Calculated properties

a calculation of effective masses (r2SCAN on HSE06+D3's structure, without spin-orbit coupling) gives hexagonal In2Se4Zn (P63mc, No. 186) an average hole effective mass of 0.76 m₀, an electron effective mass for density of states calculations of 0.10 m₀, a lightest principal electron mass of 0.11 m₀, an effective electron mass mn* in the direction of largest mass of 0.11 m₀, an energy separation to the next conduction band at the CBM of 0.85 eV and a valence-band DOS effective mass of 2.21 m₀.
a calculation of effective masses (r2SCAN on HSE06's structure, without spin-orbit coupling) gives monoclinic LiS2Sb (Cc, No. 9) an average hole effective mass of 0.32 m₀, an electron effective mass for density of states calculations of 1.47 m₀, a lightest principal electron mass of 0.12 m₀, an effective electron mass mn* in the direction of largest mass of 3.92 m₀, an energy separation to the next conduction band at the CBM of 1.74 eV and a valence-band DOS effective mass of 0.74 m₀.
a calculation of effective masses (r2SCAN on HSE06+D3's structure, without spin-orbit coupling) gives CuSH (P-3m1) an average hole effective mass of 0.73 m₀, an electron effective mass for density of states calculations of 0.45 m₀, a lightest principal electron mass of 0.28 m₀, an effective electron mass mn* in the direction of largest mass of 1.42 m₀, an energy separation to the next conduction band at the CBM of 1.34 eV and a valence-band DOS effective mass of 1.62 m₀.
r2SCAN+rVV10, averaged at 300 K predicts that monoclinic B2BeCN4 (Cm, No. 8) has an average hole effective mass of 1.07 m₀.
r2SCAN+rVV10, averaged at 300 K predicts that Ca2AsI (R-3m) has an average hole effective mass of 1.664 m₀.
r2SCAN, averaged at 300 K gives orthorhombic BaGaOSb (Cmcm, No. 63) an average hole effective mass of 0.58 m₀.
r2SCAN, averaged at 300 K gives BaSbO3 (Fm-3m) an average hole effective mass of 0.62 m₀.
r2SCAN, averaged at 300 K gives HfZrSeS5 (Pm) an average hole effective mass of 1.57 m₀.
r2SCAN+rVV10, averaged at 300 K gives monoclinic I2Te2Zr (C2/m, No. 12) an average hole effective mass of 1.45 m₀.
r2SCAN+rVV10, averaged at 300 K gives cubic AuBaP (P213, No. 198) an average hole effective mass of 0.90 m₀.
r2SCAN, averaged at 300 K gives orthorhombic H7Sr2Y (Immm, No. 71) an average hole effective mass of 0.30 m₀.
r2SCAN, averaged at 300 K predicts that tetragonal GaLiO2 (I-42d, No. 122) has an average hole effective mass of 2.28 m₀.
r2SCAN+rVV10, averaged at 300 K gives TlI (Cmcm) an average hole effective mass of 0.53 m₀.
r2SCAN+rVV10, averaged at 300 K predicts that cubic AuRb (Pm-3m, No. 221) has an average hole effective mass of 0.17 m₀.
r2SCAN+rVV10, averaged at 300 K gives Mg3Ga4Se6S3 (P-3m1) an average hole effective mass of 2.07 m₀.
r2SCAN, averaged at 300 K predicts that monoclinic CaFeLiN2 (P21/c, No. 14) has an average hole effective mass of 1.71 m₀.
a calculation of effective masses (r2SCAN on HSE06+D3's structure, without spin-orbit coupling) gives orthorhombic MoSeTe (Pnnm, No. 58) an average hole effective mass of 1.21 m₀, an electron effective mass for density of states calculations of 0.71 m₀, a lightest principal electron mass of 0.34 m₀, an effective electron mass mn* in the direction of largest mass of 0.61 m₀, an energy separation to the next conduction band at the CBM of 0.55 eV and a valence-band DOS effective mass of 1.25 m₀.
r2SCAN+rVV10, averaged at 300 K gives AgIn2Se3I (P1) an average hole effective mass of 0.83 m₀.
a calculation of effective masses (r2SCAN on HSE06's structure, without spin-orbit coupling) gives ilmenite-type ZnGeO3 (R-3) an average hole effective mass of 3.18 m₀, an electron effective mass for density of states calculations of 0.26 m₀, a lightest principal electron mass of 0.26 m₀, an effective electron mass mn* in the direction of largest mass of 0.27 m₀, an energy separation to the next conduction band at the CBM of 3.78 eV and a valence-band DOS effective mass of 11.39 m₀.
a calculation of effective masses (r2SCAN on HSE06+D3's structure, without spin-orbit coupling) predicts that orthorhombic AsLiMg (Pnma, No. 62) has an average hole effective mass of 0.37 m₀, an electron effective mass for density of states calculations of 0.49 m₀, a lightest principal electron mass of 0.23 m₀, an effective electron mass mn* in the direction of largest mass of 0.41 m₀, an energy separation to the next conduction band at the CBM of 1.13 eV and a valence-band DOS effective mass of 0.75 m₀.
r2SCAN+rVV10, averaged at 300 K predicts that CsCd4As2I3 (P-4m2) has an average hole effective mass of 0.63 m₀.
r2SCAN+rVV10, averaged at 300 K gives orthorhombic ClLuSe (Pmmn, No. 59) an average hole effective mass of 0.64 m₀.
r2SCAN, averaged at 300 K predicts that monoclinic Bi2KS4Tl (P2/m, No. 10) has an average hole effective mass of 0.28 m₀.
r2SCAN, averaged at 300 K gives orthorhombic KSeTl (Pnma, No. 62) an average hole effective mass of 0.48 m₀.